At the DFT-HSE06 level, Tl3Mg2NpSe6 [C2/m] shows a theoretical VBM–CBM gap of 0.4 eV.
At the r2SCAN with HSE06 band edges level, Al vacancy in GaAl2P3 [Cc] (site 4a at 0.5 0.08 0.5) (remark: further charges may be stable) shows an unpaired electron count at charge +3 of 0.00, an unpaired electron count at charge -1 of 2, an unpaired electron count at charge -2 of 1 and an unpaired electron count at charge -3 of 0.00.
According to DFT-r2SCAN, BaCoSi$_{2}$ [Pmmn] has a VLT (10 nm film) of 39 %.
According to r2SCAN with HSE06 band edges, a N$_{\mathrm{O}}$ center in ZrP$_{2}$O$_{7}$ [Pnnm] (site 2c at 0 0.5 0, in the growth that favours it most) (remark: The perfect crystal gains by a distortion that a defect or a carrier set off in another calculation, so it is probably unstable at 0 K, and these numbers are for the undistorted form) has an energy of defect formation with the Fermi level at the gap centre of 1.52 eV.
According to HSE06 + spin-orbit coupling, electrons in LiLaGe$_{2}$ [Pnma] has a Seebeck coefficient at 900 K and a carrier concentration of 1e+20 cm⁻³ of -1 μV K⁻¹.
At the DFT-r2SCAN level, SrPt [P6$_{3}$/mmc] shows an EFG V$_{zz}$ (Pt) of -37.7 ×10²¹ V/m² and a Pt quadrupolar asymmetry parameter η$_{Q}$ of 0.00.
According to DFT-r2SCAN, GdCo$_{5}$ [P6/mmm] has a magnetic moment per atom of 0.1 Bohr magnetons per atom. When it is measured, the saturation moment per atom is 0.267 μB (CaCu5 type).
At the DFT-r2SCAN level, the 197Au Mössbauer spectrum of KAu$_{4}$In$_{2}$ [I4/mcm] shows a ΔE$_{Q}$(Au) of -2.18 mm/s, an EFG V$_{zz}$ (Au) of -18.0 ×10²¹ V/m² and an Au quadrupolar asymmetry parameter η$_{Q}$ of 0.96.